At the GGA-PBEsol level, Na<sub>2</sub>GeMoN<sub>4</sub> [I-4] shows a θ<sub>D</sub> from the mean sound velocity of 434.6 K.
According to r²SCAN, Zr<sub>2</sub>CoSi<sub>2</sub> [C2/m] (+0.75% uniaxial strain along [001]) has a unit-cell parameter a of 9.921 angstrom, a unit cell dimension b of 3.862 angstrom, a lattice parameter c of 9.510 angstrom, a calculated density of 6.195 g cm⁻³, a mean nearest-neighbor separation of 2.467 angstrom and a smallest first-neighbour distance of cobalt of 2.253 angstrom.
At the PBEsol+SOC level, Gd2CuO4 [I4/mmm] shows an electronic density of states near the Fermi level (within about 0.2 eV) of 0.113 states/eV per atom, a maximum site-projected spin moment of 6.730 Bohr magnetons and a largest orbital moment magnitude on any atom of 0.018 Bohr magnetons.
At the optB88-vdW level, In<sub>2</sub>NP [Cm] (remark: doubtful: it includes the strain energy of another functional's geometry) shows a heat of formation of 0.0 eV per atom.
According to PET-MAD-S 1.6 (machine-learned potential), RaSr2PdO5 [Immm] (-1.6% uniaxial strain along [010]) has an elastic strain energy of 1.874 meV/atom and a σ<sub>uniaxial</sub> (tensile > 0) of -2.431 GPa.
According to HSE06, RhSb<sub>3</sub>Se<sub>3</sub>S<sub>5</sub> [Cm] has an electronic density of states near the Fermi level (within about 0.4 eV) of 0.313 states/eV per atom.
At the r²SCAN level, Sc<sub>2</sub>CuC<sub>2</sub> [C2/m] (-3% uniaxial strain along [001]) shows a unit-cell parameter a of 10.34 angstrom, a unit cell dimension b of 4.692 angstrom, a lattice parameter c of 6.375 angstrom, a calculated density of 4.327 g cm⁻³, a mean nearest-neighbor separation of 2.032 angstrom and a smallest first-neighbour distance of scandium of 2.181 angstrom.
At the rVV10 level, C6H18Cr2N12 [R-3] shows a maximum site-projected spin moment of 2.664 Bohr magnetons.
At the rMS-RPBEl level, Ni<sub>2</sub>CuAl<sub>5</sub> [Imm2] shows an electronic density of states near the Fermi level (within about 0.2 eV) of 0.384 states/eV per atom.
At the GGA-PBEsol level, Cu<sub>2</sub>HgIn<sub>2</sub>Se<sub>5</sub> [Cm] shows a V/N of 25 Å³ per atom.
According to MS-B86bl, TaNiSi<sub>2</sub> [Cmcm] (remark: doubtful: it relaxed to a cell whose proportions differ from the given one's by over 8%) has a heat of formation of -0.3 eV per atom.
According to HSE06, WCoNi6 [P4/mmm] has a theoretical E<sub>gap</sub> of 0.0 eV.
At the PBEsol+SOC level, MnFe5PtCo [Amm2] shows an electronic density of states near the Fermi level (within about 0.2 eV) of 0.813 states/eV per atom, a maximum site-projected spin moment of 2.842 Bohr magnetons and a largest orbital moment magnitude on any atom of 0.079 Bohr magnetons.
At the GGA-PBEsol level, Ti<sub>3</sub>NbN [Pm-3m] (on the lattice of Hf3NbN) shows a B<sub>0</sub> of 77 GPa.
At the GGA-PBEsol level, YIn<sub>4</sub> [P2<sub>1</sub>/m] shows a unit-cell parameter a of 4.436 angstrom, a unit cell dimension b of 4.531 angstrom, a lattice parameter c of 12.23 angstrom, a calculated density of 7.523 g cm⁻³, a mean nearest-neighbor separation of 3.169 angstrom and a conventional unit cell angle β of 100.2 °.
At the GGA-PBEsol level, Fe<sub>3</sub>Ni<sub>5</sub> [R-3m] (+0.8% biaxial strain in the (0001) plane) shows a relative change in the (0001) interplanar spacing of -0.422 %.
According to r²SCAN, CsK<sub>2</sub>RhO<sub>2</sub> [I4/mmm] (+1% biaxial strain in the (001) plane) has a V/N of 24 Å³ per atom.
According to HSE06, MgB2GeO6 [R-3] (+4.5% shear strain between [1-100] and [0001]) has a mean nearest-neighbor separation of 1.493 angstrom, a smallest first-neighbour distance of oxygen of 1.373 angstrom and a maximum distance from O to its first-shell neighbors of 1.375 angstrom.
At the HSE06 level, Rb<sub>2</sub>PbSe<sub>2</sub>O<sub>8</sub> [R-3m] shows a theoretical E<sub>g</sub> (direct) of 5.676 eV, an isotropic shear modulus μ (Hill approximation) of 16.53 GPa, a VRH-averaged elastic modulus E of 43.02 GPa, an elastic modulus C<sub>11</sub> of 60.26 GPa, an elastic modulus C<sub>12</sub> of 31.09 GPa and an elastic modulus C<sub>13</sub> of 20.27 GPa.
According to PET-OMat-S (machine-learned potential), BaCoBi<sub>2</sub> [Cmcm] (remark: without LO-TO splitting) has a highest-frequency Γ mode without LO–TO splitting of 197 cm-1.
At the GGA-PBEsol level, Li<sub>2</sub>CdTl [F-43m] shows a softest optical mode frequency at q = 0 (negative if unstable) of 109.3 cm-1.
At the PET-OMat-S+D3(BJ) (machine-learned potential) level, Ag2HfSeO6 [Fm-3m] shows a B<sub>0</sub> of 182 GPa.
At the r²SCAN level, SnCuYS3 [P21/m, no. 11] shows a heat of formation of -1.2 eV per atom.
According to HSE06, InGa4P2As3 [Imm2] (-1% uniaxial strain along [010]) has a V/N of 23 Å³ per atom.